CH3N3O2Se (space group P-1, triclinic), at 4 GPa by rVV10 → theoretical E_g 2.94 eV